Calculated properties

At the r2SCAN and r2SCAN+rVV10 level, NH₄BeF₃ [P2₁/c] (remark: has imaginary modes) shows a high-frequency dielectric constant of 1.88, a lattice contribution to the permittivity ε_latt of 3.28, a RI of 1.37, a birefringence of 0.012, a sub-bandgap reflectance of 0.024 and an electronic polarisability of 4.27 Å³ per formula unit. As measured, NH4BeF3 (phase not stated) has a refractive index of 1.34 (at 589 nm).
At the HSE06 hybrid DFT level, SrPd4O8 [R-3m] shows a high-frequency dielectric constant of 5.59, a RI of 2.36, a birefringence of 0.999, a sub-bandgap reflectance of 0.165 and an electronic polarisability of 28.6 Å³ per formula unit.
According to HSE06 hybrid DFT, spinel In₂CdO₄ has a high-frequency dielectric constant of 4.01, a RI of 2.00, a birefringence of 0.000, a sub-bandgap reflectance of 0.111 and an electronic polarisability of 11.6 Å³ per formula unit.
At the r2SCAN meta-GGA level, TaGaO₄ [C2/m] shows a high-frequency dielectric constant of 3.93, a lattice contribution to the permittivity ε_latt of 8.38, a RI of 1.98, a birefringence of 0.061, a sub-bandgap reflectance of 0.109 and an electronic polarisability of 8.84 Å³ per formula unit.